Calculated properties

An O atom (bonded to 1 In, 1 Ga and 1 Zn; to 1 In, 1 Ga and 2 Zn without the defect; 2.25 Å from the defect) at an O vacancy (charge +2; the missing O was bonded to 1 In, 1 Ga and 2 Zn; nearest metals Zn at 2.2 Å, In at 2.5 Å, Ga at 2.7 Å, Zn at 3.0 Å and In at 3.5 Å) in a-InGaZnO<sub>4</sub> model prepared by cooling at 3 K/ps was studied in r2SCAN meta-GGA (remark: not checked against measurements; a learned potential made the glass; includes a lasting rearrangement of the glass; without the cell's charged background, about 0.2 eV higher per unit of positive charge; with the core hole its sign may differ), where its initial-state O 1s binding-energy shift (relative to its element's mean in the defect-free film) equals -0.42 eV and its initial-state O 1s binding-energy shift (relative to the same atom without the defect) equals 0.49 eV.